| crystal | symmetry | method | remark | mean electron effective mass [m_e] |
|---|---|---|---|---|
| C6H3I2NSe3 | P-1 | HSE06+D3 | doubtful | 1.69 |